DFT results

We ran DFT (r2SCAN) on Na<sub>2</sub>BiCu<sub>4</sub>O<sub>8</sub> (space group P2/c) and found that its volume is 12.5 Å³/atom.

When Mn<sub>4</sub>NiBi<sub>2</sub> (space group I4/mcm) is calculated with DFT (r2SCAN), the volume is 19.2 Å³/atom.